At the DFT-r2SCAN level, WTi2B7 (R-3m, #166) shows a ρ_calc of 6.96 g/cm³, an E_compound − E_competing phases of 36 meV atom⁻¹, an atomisation energy per atom of 6.81 eV per atom and a total DOS at the Fermi energy of 0.18 per eV per atom.
According to DFT-r2SCAN, Sn3Ga4Ti10 (Pmma, #51) has a ρ_calc of 6.25 g/cm³, an E_compound − E_competing phases of 34 meV atom⁻¹, an atomisation energy per atom of 4.46 eV per atom and a total DOS at the Fermi energy of 0.51 per eV per atom.